First-principles data

Q: What does r²SCAN give for tetragonal Al2SnB2O6F2 (space group I4_1/amd)?
A: The elastic constant (C11) is 198 GPa, the elastic constant (C12) is 37.7 GPa, the elastic constant (C13) is 42.9 GPa, the elastic constant (C33) is 80.6 GPa, the elastic constant (C44) is 42.8 GPa and the elastic constant (C66) is 30.3 GPa.

Q: What does r2SCAN+rVV10 give for orthorhombic HgK2Br2Cl2 (space group Pbam)?
A: The energy above hull is 2 meV/atom, the cohesive energy is 2.71 eV/atom, the density is 4.01 g/cm³ and the formation energy with spin-orbit coupling is -1.536 eV/atom.

Task: estimate the r²SCAN result for orthorhombic Mn2TiB4 (space group Immm).
Answer: states at the Fermi level 0.26 per eV per atom

Q: What does r²SCAN give for monoclinic Ni2Ca3Ge4 (space group C2/m)?
A: The field gradient Vzz (Ni) is -1.65 ×10²¹ V/m², the field gradient's asymmetry (Ni) is 0.37, the quadrupole coupling size (Ni) is 6.48 MHz and the highest NQR line (Ni) is 3.32 MHz.